Simulation summary

crystal  case  functional  remark  Bader effective charge of silicon in the ground state [e]  Bader charge of Si with the core hole (hole charge included) [e]
dehydrated amorphous SiO₂ surface exposing strained silicon atoms and bearing 1.4 free OH groups per square nanometer  surface Si atom (bonded to 3 O, and to C of the adsorbate; 1.4 Å below the adsorbate-free surface's top heavy atom) beside reacted AlMe2Cl (split into CH3AlCl (on O) and CH3 (on Si)), coverage 0.69 per nm²  r2SCAN on r2SCAN+rVV10 geometries  one small patch, and a learned potential made the glass; the surface is metastable, as it has a lower form; other products may be lower  3.12  3.05
NH₂/H-terminated Si(100)-(2×1) (one of each per dimer, all NH₂ on the same side of the dimer row)  surface Si atom (bonded to H and 2 Si, and to O of the adsorbate; 1.6 Å below the adsorbate-free surface's top heavy atom) beside reacted H2O2 (split into H2O (with no bond to the surface) and O (on Si)), coverage 0.85 per nm²  r2SCAN on r2SCAN+rVV10 geometries  other products may be lower  1.47  0.49